## baddeleyite (zirconia), carbon-for-oxygen substitution (CO), charge +3, spin 1/2, on the O site with 3 Zr at a mean 2.09 Å, about C1 symmetry, nucleus: Zr with 7 O at 2.09 to 2.23 Å, 2.92 Å from the atom with the most spin
HSE06 results
remark: the isotropic part is numerically unsure by about 3 MHz; the isotropic part lacks core polarization
smallest-magnitude principal value of the ⁹¹Zr hyperfine tensor: -6.34 MHz
⁹¹Zr principal hyperfine coupling constant of intermediate magnitude: -6.48 MHz
A(⁹¹Zr) principal value (largest in magnitude): -11.7 MHz